| Compound | Space group | System | Method | Remark | Result |
|---|---|---|---|---|---|
| 4H-SiC | - | H-Mg pair (H_i–Mg_Si), 4H polytype, charge 0, spin 1/2, on the quasi-cubic site of Si, about C1 symmetry, nucleus: C with 3 Si at 1.85 to 1.87 Å and 1 Mg at 2.07 Å, with the most spin | DD-PBE0 on HSE06 geometries | - | ¹³C isotropic hyperfine parameter a_iso 35.1 MHz; b(¹³C) (where A∥ = a + 2b) 40.1 MHz; atomic spin population (Voronoi partitioning) 0.411 electrons |
| C | Fd-3m | substitutional Cu, charge -1, spin 1, about C2v symmetry, nucleus: C with 4 C at 1.53 to 1.55 Å, 3.97 Å from the atom with the most spin, mean of 4 alike | r2SCAN on HSE06 geometries | in a test radical the isotropic part was over 25% off the all-electron value | ¹³C isotropic hyperfine parameter a_iso 13.8 MHz; b(¹³C) (where A∥ = a + 2b) 1.86 MHz |